| compound | space group | system | theory | remark | result |
|---|---|---|---|---|---|
| HZO | #7 | fluorine-carbon pair (F(O)–C(O)), ordered alloy, lowest-energy configuration for each charge state | DD-r2SCAN | the supercell may bias an open shell's anisotropy; not checked against measurements | lowest principal value of the elastic dipole tensor for q = -2, EF = E_VBM (positive = expansive) 5.7 eV; intermediate principal value of the elastic dipole tensor (positive = expansive) for charge state -2, Fermi level at the VBM 17.6 eV; largest elastic dipole eigenvalue at charge -2, Fermi energy at the valence-band maximum (positive if the lattice expands) 22.8 eV |
| α-quartz SiO2(0001) with 9.7 geminal silanols per nm², then modified (added HCl: 0.7 per nm²) | - | recoil ejection of HCl from the surface, kick along the outward normal to the group HCl as a whole, which has no covalent bonds to the surface and whose Cl is outermost, 1.44 nm² cell at 0 K | r²SCAN | - | Cl-H bond length within the group (before the kick) 1.34 Å; H-O distance at its nearest contact with the surface (before the kick) 1.62 Å; summed Bader atomic charges of the moiety before the momentum kick -0.02 e; Bader effective charge of the struck chlorine atom before momentum transfer -0.48 e |
| H3O⁺-assisted cleavage of the Sc–O bond by HF in water for the Sc(OH)F(H2O)-OSc(OH)2(H2O) cluster model of Sc2O3 | - | 3 additional explicit water molecules, 1 M preassociated etchant, incoming ligand binds to the metal first | ωB97M-V/SMD//B3LYP-D4 | this method missed its lab check; the metal has fewer neighbors than in many solids, so may react far more easily than its film; the metal may hold too few waters; ωB97M-V's barriers on metals are below measured ones; forms with a further bridge, which can be much lower, were left out | gas-phase electronic component of the free-energy barrier at 25 °C 93.5 kJ mol⁻¹; continuum solvation term of the activation Gibbs energy ΔG‡ at 25 °C -34.2 kJ mol⁻¹; ZPE correction to the activation free energy at 25 °C -4.8 kJ mol⁻¹; thermal enthalpy contribution to the Gibbs free energy of activation at 25 °C -1.0 kJ mol⁻¹; activation entropy term −TΔS‡ at 25 °C -0.8 kJ mol⁻¹ |
| the reaction CH2CHCH2* → CH2CHCH* + H* on Ni(111) | - | - | harmonic transition-state theory on r2SCAN+rVV10//rev-vdW-DF2 | the same calculation in rev-vdW-DF2 missed its lab check on barriers | log10 of the forward rate constant in s⁻¹ at 200 °C 7.9; log10 of the forward rate constant in s⁻¹ at 300 °C 8.8; log10 of the forward rate constant in s⁻¹ at 400 °C 9.4; log10 of the site-normalized backward rate constant in s⁻¹ at unit coverages, 300 °C 8.3 |
| SiMe3(NMe2) adsorbed on hydroxylated α-Al2O3(0001), with 15.3 bridging OH per nm² | - | not dissociated, surface concentration 0.73E14 cm-2 | r2SCAN+rVV10 | - | adsorbate net charge from Bader analysis 0.03 e; adsorbate-induced shift of the vacuum level -0.13 eV |
| gaseous ZrMeCl⁺ | - | doublet, cation of: chloro(methyl)zirconium | ωB97X-D3(BJ) | - | Zr partial atomic charge (Hirshfeld) 1.07 e; Hirshfeld charge on the CH₃ ligand -0.02 e; Cl partial atomic charge (Hirshfeld) -0.05 e; Hirshfeld spin on Zr 0.97; Hirshfeld-partitioned spin population of the methyl fragment 0.02; Hirshfeld spin on Cl 0.01 |
| Fe(NO3)(OH)(H2O)4⁺ (aq) | - | octahedral, sextet, ligand bound by 1 O; ligand, in any protonation state: nitrate | B3LYP-D4/C-PCM with no outer waters | a structure keeps a stray imaginary mode | O–H bond length of the H with the most positive partial charge 0.972 angstrom; ZPVE 335.1 kJ mol⁻¹; co-ordination number of the iron centre 6 |
| Re3N | #187 | orientation-averaged, single crystal, diffuse surface scattering (p = 0) | r2SCAN + SOC + a Boltzmann size-effect model | not checked against measurements; its bulk resistivity comes from a calculation that missed its lab check | resistivity of a 5 nm wide square wire at 295 K 34.1 micro-ohm cm; resistivity of a 10 nm wide square wire at 295 K 24.6 micro-ohm cm; resistivity of a 20 nm wide square wire at 295 K 19.9 micro-ohm cm; resistivity of a 50 nm wide square wire at 295 K 17.3 micro-ohm cm |
| Ta3Ni2Si | #227 | at the r2SCAN equilibrium geometry | r²SCAN | - | resistivity–mean free path product, constant-λ approximation 30.2 ×10⁻¹⁶ Ω m² |
| W(110)/m-HfO2(010)/W(110) stack with 5.6 extra O atoms per nm² | - | W atom (bonded to 1 N at 1.97 Å, 1 O at 2.09 Å and 8 W at 2.75 to 3.29 Å; bonded to the added N; in the electrode's outer plane) at interstitial N (1.7 Å into the monoclinic HfO2(010) from the electrode's outer plane) in a stack | r2SCAN ΔSCF | atoms' shifts narrowly missed their lab check; one small model of the interface; atoms move off their sites | EB(W 4f7/2) relative to EF, calibrated to one measured peak 31.36 eV; W 4f core-electron binding energy (CEBE) minus its mean inside the electrode without the defect 0.27 eV |
| dissociative electron attachment to gas-phase Ru(C2H4)(CO) producing Ru(CO)⁻ and C2H4 | - | - | ωB97M-V//ωB97X-D3(BJ) | not checked against measurements; a ground state's spin is unsure | thermochemical threshold Eth(0 K) 0.39 eV |
| c-boron nitride | - | substitutional hydrogen on the nitrogen site (H(N)), defect charge +1, spin magnetic moment 1 μB | r²SCAN | - | distance of the hydrogen atom from its nominal lattice position 0.49 angstrom |
| a free-standing (010) film of 6 cation layers cut from antipolar orthorhombic (Pbca) ZrO2 | - | indexed on a 10.1 × 5.3 × 5.1 Å cell, with 2 × (O replaced by NH) on each face per 51 Å² cell | r2SCAN+rVV10 | not checked against measurements | avg. bond length of surface O (CN = 3) 2.12 angstrom; average net atomic charge (Bader) of surface oxygen with 3 cation neighbors -1.34 e; avg. bond length of surface O (CN = 4) 2.21 angstrom; average net atomic charge (Bader) of surface oxygen with 4 cation neighbors -1.36 e |
| gaseous ZrMeCl2⁻ | - | singlet, anion of: dichloro(methyl)zirconium | ωB97X-D3(BJ) | a ground state's spin is unsure | Zr-C internuclear distance 2.241 angstrom; Zr–Cl distance (center to ligand) 2.417 angstrom; smallest C–Zr–Cl bond angle 110 °; largest angle subtended at Zr by C and Cl 117 °; angle between two Zr–Cl bonds 132 ° |
| unsupported 8-cation-layer HfO2 (011) slab cleaved from the monoclinic P21/c phase | - | 1 H2O(ads) per side per cell, cell area 37 Å² | r2SCAN+rVV10 | this method missed its lab check | γ_surf (mean of both faces, relative to the crystal and free H2O at 0 K) 0.93 J/m²; ΔE_ads per H2O vs. the bare slab (exothermic if negative) -2.460 eV |
| wurtzite AlN with Mg on 12.5% of the cation sites and Ti on 12.5% of the cation sites | - | stress-free, one quasi-random Al36Mg6Ti6N48 cell, single domain | HSE | not checked against measurements | second-order elastic constant C11 349 GPa; second-order elastic constant C12 142 GPa; second-order elastic constant C13 119 GPa; second-order elastic constant C33 274 GPa; second-order elastic constant C44 109 GPa |
| [Cr(C6H5N3)(H2O)5]³⁺ in aqueous solution | - | octahedral, quartet, ligand bound by 1 ring N, protonated at ring N; ligand, in any protonation state: benzotriazole | B3LYP-D4/C-PCM with no outer waters | - | maximum harmonic vibrational wavenumber 3786 1/cm |
| wurtzite aluminum nitride | - | interstitial hydrogen (H(i)) diffusion, path: the lowest for long-range travel within one plane, charge +1 | GGA-PBEsol | a rival form or path lies close; not checked against measurements | migration volume (positive if pressure raises the barrier) -3.8 Å³; strain derivative of the migration barrier for biaxial strain in the (001) plane (tensile positive) 112 meV/%; min. dE_m/dε over orientations (uniaxial stress ∥ [100], tensile ε > 0) 8 meV/%; max. dE_m/dε over orientations (uniaxial stress ∥ [100], tensile ε > 0) 101 meV/% |
| gaseous Mo(PMe3)⁻ | - | sextet, anion of: (trimethylphosphine)molybdenum | r2SCAN-D4//ωB97X-D3(BJ) | the quartet is spin-contaminated, so the true gap may differ much | electronic energy of the S = 3/2 state relative to the S = 5/2 state 0.29 eV |
| vacancy of Zr in free-standing monolayer ZrNCl (β) | - | - | rev-vdW-DF2 | - | preferred charge state when the Fermi level lies at the middle of the band gap 0.00 e |
| Ru(0001)-p(2×2)-O (θ = 1/4, hcp sites) | - | N atom (bonded to 2 C and Sn; one of 2 alike) of intact adsorbed Sn(NMe2)4, areal coverage of 0.99 per square nanometer | r2SCAN+rVV10 | at best metastable, as a reacted form is lower; a bond of the surface opens | N–C bond length 1.45 angstrom; N–Sn bond length 2.07 angstrom; Δz above the uppermost heavy atom of the adsorbate-free surface 2.9 angstrom |
| a-Si3N4 with 4.3 NH2/nm² and 4.3 NH/nm² | - | reaction [C5H9O2]* + HfCp(NMe2)3 → NMe2* + [C5H9O2]Hf(C5H5)(NMe2)2 (HfCp(NMe2)3 = (cyclopentadienyl)tris(dimethylamido)hafnium) at a full inhibitor layer of pivalic acid (bound by tBuCOOH + NH2* → C5H9O2* + NH3; 3.4 per nm²), less one molecule per cell,, surface cell area 1.16 nm², p = 10 Pa | transition-state theory on HSE06-D3(BJ)//r2SCAN+rVV10 | not checked against measurements; from a constrained structure, not a true saddle; its edge-sharing tetrahedra may be unusually reactive; one patch of a glass that a learned potential made; the slab has a lower form; with estimated vibrations | log10 of the surface reaction rate constant relative to the adsorbed state, k in s⁻¹, T = 250 °C -33.9 |
| indium phosphide | #216 | cadmium on an indium site at a coherent twin boundary (CTB) on (111), rotation twin, q = -1 | HSE06 on r2SCAN geometries (VASP) | not checked against measurements; uncertain by about 0.005 eV from the potential step across the fault | dopant segregation energy at the site closest to the fault plane, taken from the side of the polar fault with the lower dopant energy, negative values meaning segregation is favored 0.002 eV; minimum segregation energy over sites near the planar fault, for the side of the polar fault on which the defect has the lower energy, negative if bound to the fault -0.001 eV |
| gaseous NbF2Cl2 | - | name: dichlorodifluoroniobium | PBE0-D3(BJ)//ωB97X-D3(BJ) | not checked against measurements | IE_v 8.44 eV; IE_ad 8.03 eV; vertical first electron affinity 1.30 eV |
| the reaction CH3O* → CH3* + O* on Mo/N-terminated β-Mo2N(001) | - | - | optB88-vdW//rev-vdW-DF2 | the same calculation in rev-vdW-DF2 missed its lab check | activation barrier relative to the adsorbed reactant 1.33 eV |
| the gas-phase ligand exchange Al(C2H5)3 + SiH2Cl2 → Al(C2H5)2Cl + SiH2ClCH2CH3 | - | - | r2SCAN-D4//ωB97X-D3(BJ) | not checked against measurements | enthalpy change from reactants to products at 298 K -96.7 kJ mol⁻¹ |
| MoO2F_ads on molybdenum (111) | - | - | rev-vdW-DF2 | - | shortest adsorbate-surface Mo-Mo bond length 2.48 angstrom; nearest-neighbour F_ads–Mo_surf distance 2.03 angstrom; nearest-neighbour O_ads–Mo_surf distance 2.03 angstrom; Mo–F bond distance in the adsorbate 2.19 angstrom; length of the longest Mo-O bond within the adsorbed species 2.00 angstrom |
| an interstitial O2 molecule in amorphous In-Ga-Zn oxide (In:Ga:Zn = 4:1:1) | - | at a site beside a void where it rests at charge 0 as a triplet O2 molecule, with O bonded to Zn at 2.33 Å, and O bonded to no metal, Fermi level at the conduction band minimum, against O2 gas | HISS | a learned potential made the glass; not checked against measurements, and a related check on crystals missed; without dispersion; one site in one model | energy required to form the defect in charge state 0 0.92 eV; energy required to form the defect in charge state -1 0.14 eV; energy required to form the defect in charge state -2 -0.68 eV |
| amorphous form of In2O3 | - | O atom (bonded to 4 In; 3.09 Å from the defect) at an O vacancy (charge 0; the missing O was bonded to 3 In; nearest metals In at 1.7 Å, In at 2.0 Å, In at 2.6 Å, In at 3.8 Å and In at 3.8 Å) | LAK on r2SCAN geometries | such values missed their lab check; a learned potential made the glass; it may ionize in a larger cell | NQCC C_Q for ¹⁷O 2.27 MHz |
| gaseous SiCpMe⁻ | - | doublet, rearranged, anion of: (cyclopentadienyl)(methyl)silicon | ωB97X-D3(BJ) | - | shortest silicon–carbon distance 1.958 angstrom |
| surface reaction SiI2OCH3_ads → CH3O_ads + SiI2_ads on TaSi2(10-12), Si termination | - | - | r2SCAN+rVV10//rev-vdW-DF2 | not checked against measurements | reaction energy relative to isolated adsorbed species, without coadsorbate interactions -0.02 eV |
| interstitial O in amorphous In-Ga-O with an In/Ga atomic ratio of 1/5 | - | Fermi level at the CBM, chemical potential set by ½O2, site forming a peroxide-type O–O dimer in the 0 charge state, with Ga neighbors at 1.91 and 2.04 Å from one atom and 2.08 and 2.21 Å from the other | r²SCAN | a learned potential made the glass; not checked against measurements, and a related check on crystals missed; one site in one model; includes a lasting rearrangement of the glass | energy required to form the defect in charge state 0 0.46 eV; energy required to form the defect in charge state -2 -1.52 eV |